Calculated properties

compound & symmetry & theory & result & experiment \\
\hline
ZrBr (zirconium monobromide) & P4/nmm & r²SCAN+rVV10 & D$_{calc}$ 5.91 g cm⁻³; signed distance to the hull of all other phases (positive above) 287 meV per atom; cohesive energy of the solid 4.63 eV atom⁻¹ & - \\
Fe2GeO4 & Fd-3m & r²SCAN+U & D$_{calc}$ 5.50 g cm⁻³; signed distance to the hull of all other phases (positive above) -43 meV per atom & density 5.55 g/cm³ (spinel) \\
Lu2O2Te & P-3m1 & DFT-r2SCAN & D$_{calc}$ 9.49 g cm⁻³; signed distance to the hull of all other phases (positive above) 77 meV per atom; cohesive energy of the solid 6.40 eV atom⁻¹ & - \\
MgHF3·H2O & P1 & DFT-r2SCAN & D$_{calc}$ 2.50 g cm⁻³; cohesive energy of the solid 3.97 eV atom⁻¹ & - \\